AgSb3S6 (P21/m, no. 11) by r²SCAN => average atomic basin volume of silver from Bader analysis 18.3 Å3, average atomic basin volume of antimony from Bader analysis 20.4 Å3, average atomic basin volume of sulfur from Bader analysis 26.5 Å3
Mg3Rh3Zn (Cmmm, no. 65) by r²SCAN => average atomic basin volume of magnesium from Bader analysis 6.4 Å3, average atomic basin volume of rhodium from Bader analysis 26.2 Å3, average atomic basin volume of zinc from Bader analysis 15.6 Å3
FeV2O6 (C2/c) by r2SCAN+U => average atomic basin volume of iron from Bader analysis 9.4 Å3, average atomic basin volume of vanadium from Bader analysis 7.5 Å3, average atomic basin volume of oxygen from Bader analysis 16.0 Å3
Pd5Pt5Au2 (P-1, no. 2) by r²SCAN => average atomic basin volume of palladium from Bader analysis 14.3 Å3, average atomic basin volume of platinum from Bader analysis 16.4 Å3, average atomic basin volume of gold from Bader analysis 16.1 Å3
Fe3Pt (Pmmm, no. 47) by r²SCAN => average atomic basin volume of iron from Bader analysis 11.2 Å3, average atomic basin volume of platinum from Bader analysis 18.3 Å3
Ru4ZnSi3 (P4/mmm) by r²SCAN => average atomic basin volume of ruthenium from Bader analysis 15.3 Å3, average atomic basin volume of zinc from Bader analysis 9.5 Å3, average atomic basin volume of silicon from Bader analysis 9.8 Å3
C17H19ClN2Ti (P-1, no. 2) by r2SCAN+rVV10 => average atomic basin volume of nitrogen from Bader analysis 18.4 Å3, average atomic basin volume of hydrogen from Bader analysis 6.6 Å3, average atomic basin volume of titanium from Bader analysis 8.7 Å3, average atomic basin volume of carbon from Bader analysis 9.9 Å3, average atomic basin volume of chlorine from Bader analysis 32.1 Å3
AgBSe2 (C2/c, no. 15) by r2SCAN+rVV10 => average atomic basin volume of silver from Bader analysis 20.2 Å3, average atomic basin volume of boron from Bader analysis 6.8 Å3, average atomic basin volume of selenium from Bader analysis 25.8 Å3
C12H20N2OSi (P21, no. 4) by r2SCAN+rVV10 => average atomic basin volume of nitrogen from Bader analysis 14.0 Å3, average atomic basin volume of hydrogen from Bader analysis 6.7 Å3, average atomic basin volume of silicon from Bader analysis 4.1 Å3, average atomic basin volume of carbon from Bader analysis 9.2 Å3, average atomic basin volume of oxygen from Bader analysis 15.4 Å3
C24H20BrNO3 (P1, no. 1) by r2SCAN+rVV10 => average atomic basin volume of carbon from Bader analysis 10.1 Å3, average atomic basin volume of hydrogen from Bader analysis 6.5 Å3, average atomic basin volume of oxygen from Bader analysis 15.7 Å3, average atomic basin volume of nitrogen from Bader analysis 10.9 Å3, average atomic basin volume of bromine from Bader analysis 37.2 Å3
Fr3Cd2Cl7 (I4/mmm, no. 139) by r2SCAN+rVV10 => average atomic basin volume of francium from Bader analysis 41.5 Å3, average atomic basin volume of cadmium from Bader analysis 15.6 Å3, average atomic basin volume of chlorine from Bader analysis 31.0 Å3
Li3BaP2 (C2/m) by r²SCAN => average atomic basin volume of lithium from Bader analysis 3.8 Å3, average atomic basin volume of barium from Bader analysis 27.9 Å3, average atomic basin volume of phosphorus from Bader analysis 39.5 Å3
Zr4IrPd3 (Pm, no. 6) by r²SCAN => average atomic basin volume of zirconium from Bader analysis 14.3 Å3, average atomic basin volume of iridium from Bader analysis 25.8 Å3, average atomic basin volume of palladium from Bader analysis 22.6 Å3
Cr8Ir (I4/mmm, no. 139) by r²SCAN => average atomic basin volume of chromium from Bader analysis 12.3 Å3, average atomic basin volume of iridium from Bader analysis 20.1 Å3
Sc2AgSn4 (I4/mmm, no. 139) by r²SCAN => average atomic basin volume of scandium from Bader analysis 12.9 Å3, average atomic basin volume of silver from Bader analysis 21.0 Å3, average atomic basin volume of tin from Bader analysis 30.2 Å3
CaHfTi2O7 (P-1, no. 2) by r²SCAN => average atomic basin volume of calcium from Bader analysis 11.3 Å3, average atomic basin volume of hafnium from Bader analysis 10.0 Å3, average atomic basin volume of titanium from Bader analysis 7.0 Å3, average atomic basin volume of oxygen from Bader analysis 13.0 Å3
BaMoO4 (C2/m, no. 12) by r²SCAN => average atomic basin volume of barium from Bader analysis 25.1 Å3, average atomic basin volume of molybdenum from Bader analysis 11.6 Å3, average atomic basin volume of oxygen from Bader analysis 18.8 Å3
LaPtAl (P-62m, no. 189) by r²SCAN => average atomic basin volume of lanthanum from Bader analysis 21.1 Å3, average atomic basin volume of platinum from Bader analysis 31.4 Å3, average atomic basin volume of aluminum from Bader analysis 13.1 Å3
Ba6MgAu3 (P21/m, no. 11) by r²SCAN => average atomic basin volume of barium from Bader analysis 41.9 Å3, average atomic basin volume of magnesium from Bader analysis 54.5 Å3, average atomic basin volume of gold from Bader analysis 46.3 Å3
La2RhAu3Zn4 (P-4m2, no. 115) by r²SCAN => average atomic basin volume of lanthanum from Bader analysis 22.2 Å3, average atomic basin volume of rhodium from Bader analysis 20.7 Å3, average atomic basin volume of gold from Bader analysis 25.4 Å3, average atomic basin volume of zinc from Bader analysis 14.7 Å3
orthorhombic perovskite HoGaO3 by r²SCAN => average atomic basin volume of holmium from Bader analysis 12.4 Å3, average atomic basin volume of gallium from Bader analysis 6.8 Å3, average atomic basin volume of oxygen from Bader analysis 11.7 Å3
La5Ag5Zn2 (C2/m, no. 12) by r²SCAN => average atomic basin volume of lanthanum from Bader analysis 25.5 Å3, average atomic basin volume of silver from Bader analysis 29.5 Å3, average atomic basin volume of zinc from Bader analysis 21.0 Å3
KCuMnCl5 (C2/c, no. 15) by r2SCAN+U+rVV10 => average atomic basin volume of potassium from Bader analysis 20.9 Å3, average atomic basin volume of copper from Bader analysis 13.7 Å3, average atomic basin volume of manganese from Bader analysis 11.0 Å3, average atomic basin volume of chlorine from Bader analysis 30.2 Å3
SrFeB (P4/nmm, no. 129) by r2SCAN+rVV10 => average atomic basin volume of strontium from Bader analysis 27.6 Å3, average atomic basin volume of iron from Bader analysis 12.4 Å3, average atomic basin volume of boron from Bader analysis 15.4 Å3